## Ru2Co3Ni2 (010) surface in Cm, 3.6 Å thick film
DFT-HSE06 results
calculated band gap: 0.00 eV

## SrSn2Se3 in P-3m1
GW (G0W0@r2SCAN) results
calculated band gap: 0.67 eV

## MgZnS2 in Pmn21, (100) surface, 11.7 Å film
DFT-HSE06 results
calculated band gap: 4.04 eV

## Ca2CdAg in P4/mmm
DFT-r2SCAN results
calculated band gap: 0.00 eV

## ordered Ga0.8Al0.2P0.8Sb0.2 in Cm
DFT-HSE06 results
calculated band gap: 1.42 eV

## TiSn2TaSe6S2 in Pm
rev-vdW-DF2 results
calculated band gap: 0.00 eV

## KNaPtAs2 in Cmcm
DFT-r2SCAN results
calculated band gap: 0.44 eV

## WNi8 in I4/mmm, (001) surface, 3.5 Å film
WC results
calculated band gap: 0.00 eV

## Rh3Ni (110) surface in Pmmm, 4.3 Å thick film
HSEsol results
calculated band gap: 0.00 eV

## CoPd3 (11-20) surface in R-3m, 8.1 Å thick film
GAM results
calculated band gap: 0.00 eV

## Cr2ZrS4 (001) surface in C2/m, 5.4 Å thick film
DFT-HSE06 results
calculated band gap: 0.00 eV

## Ru2CoNiAl4 (100) surface in I4/mmm, 6.2 Å thick film
DFT-HSE06 results
calculated band gap: 0.00 eV

## Li4CaSb2 (11-20) surface in R-3m, 9.3 Å thick film
r2SCAN+rVV10 results
calculated band gap: 1.37 eV

## Ti6C3SO in C2
DFT-PBEsol results
calculated band gap: 0.00 eV

## SbAsO3 in P21/c
HISS results
calculated band gap: 5.12 eV

## silver(II) sulphate in I-4
DFT (LDA) results
calculated band gap: 0.00 eV

## TiGa2 (001) surface in I4_1/amd, 12.1 Å thick film
DFT-PBEsol results
calculated band gap: 0.00 eV

## MgIn2Po4 in I-42m
HISS results
calculated band gap: 0.74 eV

## BaMgAgGe2 (100) surface in I-4m2, 4.5 Å thick film
DFT-HSE06 results
calculated band gap: 0.00 eV

## MoNiAu2 (110) surface in P4mm, 7.8 Å thick film
DFT-HSE06 results
calculated band gap: 0.00 eV

## Sr4O3F2 in C2/m, (110) surface, 10.2 Å film
EV93 results
calculated band gap: 1.44 eV

## Pt2Cu (001) surface in Pnma, 12.2 Å thick film
DFT-r2SCAN results
calculated band gap: 0.00 eV

## BaSrCuGe, (11-20) film, around 9 Å in thickness, indices relative to the ordered structure's axes, outermost Ba exchanged for Li
DFT-r2SCAN results
calculated band gap: 0.00 eV

## CsSrBiBr6 (11-20) surface in P312, 11.5 Å thick film
DFT-HSE06 results
calculated band gap: 3.74 eV

## HfPd2Au (110) surface in P4/mmm, 12.1 Å thick film
DFT-HSE06 results
calculated band gap: 0.00 eV

## TiPd2In in P6_3/mmc
DFT-HSE06 results
calculated band gap: 0.00 eV

## RhZnBi4 in P4/mmm
DFT (LDA) results
calculated band gap: 0.00 eV

## BaSr2Mn2Si4O14 in C2
optPBE-vdW results
calculated band gap: 1.18 eV

## AgNbSe3 in Cmcm, (100) surface, 3.5 Å film
PBEsol+DMFT results
calculated band gap: 0.82 eV

## ordered RbMg0.5Zn0.5AuTe2 in C222
DFT-HSE06 results
calculated band gap: 2.57 eV

## ZrTiN (010) surface in Pmmn, 10.3 Å thick film
DFT-HSE06 results
calculated band gap: 0.00 eV

## thortveitite-type Sc2Ge2O7 in C2/m
DFT-HSE06 results
calculated band gap: 6.36 eV